Computed values

* gaseous SiOF, name: fluorooxosilicon: CCSD(T)//ωB97X-D3(BJ) (remark: not checked against measurements) EA (vertical) 2.65 eV, adiabatic electron affinity EA_ad 2.96 eV, anion vertical detachment energy 3.28 eV
* gaseous GeBr2I, name: dibromoiodogermyl radical: PBE0-D3(BJ)//ωB97X-D3(BJ) (remark: not checked against measurements; probably a little low, as the bonds to iodine come out too short) EA (vertical) 2.93 eV, anion vertical detachment energy 4.09 eV
* gaseous TaBr, name: tantalum monobromide: r2SCAN-D4//ωB97X-D3(BJ) (remark: not checked against measurements; a ground state's spin is unsure; not a one-electron transition, so may not be a spectrum's first strong band) EA (vertical) 1.28 eV
* gaseous MnI(CO), name: carbonyliodomanganese: r2SCAN-D4//ωB97X-D3(BJ) (remark: not checked against measurements; an electronic state is unsure; not a one-electron transition, so may not be a spectrum's first strong band; probably a little low, as the bonds to iodine come out too short) EA (vertical) 1.25 eV